* orthorhombic InLiSiO4 (space group Pnma): r2SCAN meta-GGA (remark: without LO-TO splitting) ω_max(Γ) 1045 1/cm
* orthorhombic WIn2Ba3O9 (space group Immm): r2SCAN meta-GGA maximum polar-mode LO frequency ω_LO 823 1/cm